Computed values

HSE06 (relaxed in HSE06) gives a single O2 molecule in an interstitial position in amorphous 1:5 In-Zn oxide (remark: a learned potential made the glass; not checked against measurements, and a related check on crystals missed) a σ[ε(-1/-2)] across void-adjacent sites of 0.47 eV.
HISS gives an interstitial O2 molecule in amorphous In-Ga oxide (In:Ga = 2:1) (remark: a learned potential made the glass; not checked against measurements, and a related check on crystals missed) a σ[ε(0/-2)] across void-adjacent sites of 0.43 eV, a σ[ε(0/-1)] across void-adjacent sites of 0.55 eV and a σ[ε(-1/-2)] across void-adjacent sites of 0.51 eV.
HSE06 (relaxed in HSE06) gives (O2)_i in amorphous In–Ga–Zn–O (In:Ga:Zn = 5:1:3) (remark: a learned potential made the glass; not checked against measurements, and a related check on crystals missed) a σ[ε(0/-1)] across void-adjacent sites of 0.31 eV and a σ[ε(-1/-2)] across void-adjacent sites of 0.30 eV.
DFT-r2SCAN predicts that (O2)_i in amorphous In–Ga–Zn–O (In:Ga:Zn = 3:1:2) (remark: a learned potential made the glass; not checked against measurements, and a related check on crystals missed) has a σ[ε(0/-2)] across void-adjacent sites of 0.33 eV, a σ[ε(0/-1)] across void-adjacent sites of 0.43 eV and a σ[ε(-1/-2)] across void-adjacent sites of 0.41 eV.
DD-PBE0 predicts that a molecule of O2 occupying an interstice of a low-density amorphous InGaZnO4 network (mass density 5.53 g/cm³) (remark: a learned potential made the glass; not checked against measurements, and a related check on crystals missed) has a σ[ε(0/-2)] across void-adjacent sites of 0.27 eV, a σ[ε(0/-1)] across void-adjacent sites of 0.42 eV and a σ[ε(-1/-2)] across void-adjacent sites of 0.25 eV.
DFT-HSE06 predicts that (O2)_i in amorphous In–Ga–Zn–O (In:Ga:Zn = 2:1:2) (remark: a learned potential made the glass; not checked against measurements, and a related check on crystals missed) has a σ[ε(0/-2)] across void-adjacent sites of 0.22 eV, a σ[ε(0/-1)] across void-adjacent sites of 0.21 eV and a σ[ε(-1/-2)] across void-adjacent sites of 0.24 eV.
HISS predicts that an interstitial O2 molecule in amorphous In-Ga oxide (In:Ga = 1:2) (remark: a learned potential made the glass; not checked against measurements, and a related check on crystals missed) has a σ[ε(0/-2)] across void-adjacent sites of 0.21 eV, a σ[ε(0/-1)] across void-adjacent sites of 0.36 eV and a σ[ε(-1/-2)] across void-adjacent sites of 0.24 eV.
DD-PBE0 gives a single O2 molecule in an interstitial position in amorphous 1:5 Ga-Zn oxide (remark: a learned potential made the glass; not checked against measurements, and a related check on crystals missed) a σ[ε(0/-2)] across void-adjacent sites of 0.20 eV, a σ[ε(0/-1)] across void-adjacent sites of 0.22 eV and a σ[ε(-1/-2)] across void-adjacent sites of 0.24 eV.
DFT-HSE06 gives a single O2 molecule in an interstitial position in amorphous 2:1 In-Zn oxide (remark: a learned potential made the glass; not checked against measurements, and a related check on crystals missed) a σ[ε(0/-2)] across void-adjacent sites of 0.23 eV, a σ[ε(0/-1)] across void-adjacent sites of 0.30 eV and a σ[ε(-1/-2)] across void-adjacent sites of 0.37 eV.